We ran PET-OMat-S (machine-learned potential) on HfZr2Au3Ag3Zn3 [Imm2] and found that its G_VRH is 23.04 GPa, its aggregate Young's modulus Y (VRH) is 64.91 GPa, its highest Γ-point phonon frequency of the simulation cell is 186.1 cm^-1, its enthalpy of mixing ΔH_mix from the F-43m end members HfAuAgZn and ZrAuAgZn is -0.161 meV per atom, its ν (Hill average) is 0.409 and its aggregate compressional wave velocity VP is 3.627 km s⁻¹.